DFT results

crystal, symmetry, method, site-projected magnetic moment of Mo [μ_B]
NaLiMoF6, C2/c, r²SCAN+U, 1.09